Calculated properties

We ran LAK on r2SCAN geometries on an O atom (bonded to 1 In, 2 Ga and 1 Zn at 1.92 to 2.28 Å) in reduced-density amorphous InGaZnO<sub>4</sub> (ρ = 5.53 g cm⁻³) (defect-free, quenched sample 2) (remark: such values missed their lab check; a learned potential made the glass) and found that its ¹⁷O C_Q is 1.90 MHz.